Computed values

| crystal | case | theory | remark | result |
|---|---|---|---|---|
| adsorbed HfF₄ on clean RuO₂(110) | coverage 0.85 per nm², intact | vdW-DF2 | - | length of the shortest adsorbate-to-surface Hf-O bond 2.30 Å |
| Hf(MeCp)2Me(OMe) adsorbed on amorphous Al2O3 with 7.2 OH per nm² | coverage 0.45 per nm², intact | r2SCAN+rVV10 | one small patch, and a learned potential made the glass; the surface is metastable, as it has a lower form; a bond of the surface opens | length of the shortest adsorbate-to-surface Hf-O bond 2.22 Å; length of the shortest adsorbate-to-surface O-Al bond 1.87 Å; largest change in hafnium-oxygen bond length on adsorption 0.290 Å; largest change in hafnium-carbon bond length on adsorption 0.045 Å; largest change in carbon-oxygen bond length on adsorption 0.024 Å |
| Hf(OtBu)4 adsorbed on W(110), with half a layer of O in threefold hollows (2×1) | coverage 0.59 per nm², intact | rev-vdW-DF2 | at best metastable, as a reacted form is lower in r2SCAN+rVV10 | length of the shortest adsorbate-to-surface Hf-O bond 2.14 Å |
| HfCp(NMe2)3 adsorbed on amorphous SiO2 with 4.1 F per nm² | coverage 0.69 per nm², intact | r2SCAN+rVV10 | one small patch, and a learned potential made the glass; the surface is metastable, as it has a lower form | length of the shortest adsorbate-to-surface Hf-O bond 2.27 Å; length of the shortest adsorbate-to-surface N-Si bond 1.86 Å; largest change in hafnium-nitrogen bond length on adsorption 0.336 Å; largest change in hafnium-carbon bond length on adsorption -0.082 Å; largest change in carbon-nitrogen bond length on adsorption 0.046 Å |